First-principles data

crystal & space group & functional & mean density of states in a window of roughly ±0.4 eV centred on EF [states/eV per atom] \\
\hline
PdTe2 & P-3m1 & MGGAC & 0.443 \\